DFT results

1. YZr2N3 in No. 164, spin-orbit: if heavy: anisotropic Eliashberg theory in r2SCAN anisotropic Eliashberg Tc (r2SCAN, with any spin-orbit correction) 6.5 K
2. CdSc2O2 in I4/mmm: anisotropic Eliashberg theory in r2SCAN anisotropic Eliashberg Tc (r2SCAN, with any spin-orbit correction) 0.0 K
3. Nb7B4C4 in No. 71: anisotropic Eliashberg theory in r2SCAN anisotropic Eliashberg Tc (r2SCAN, with any spin-orbit correction) 3.5 K
4. H-phase Ti2AlC: anisotropic Eliashberg theory in r2SCAN anisotropic Eliashberg Tc (r2SCAN, with any spin-orbit correction) 0.0 K
5. Sc2Mg2Ag in I4/mmm: anisotropic Eliashberg theory in r2SCAN anisotropic Eliashberg Tc (r2SCAN, with any spin-orbit correction) 0.1 K
6. Ti3Al2O in No. 213: anisotropic Eliashberg theory in r2SCAN anisotropic Eliashberg Tc (r2SCAN, with any spin-orbit correction) 0.1 K
7. Sc5NbN4 in No. 12: anisotropic Eliashberg theory in r2SCAN anisotropic Eliashberg Tc (r2SCAN, with any spin-orbit correction) 0.1 K
8. Y2CuSe in No. 63: anisotropic Eliashberg theory in r2SCAN anisotropic Eliashberg Tc (r2SCAN, with any spin-orbit correction) 0.0 K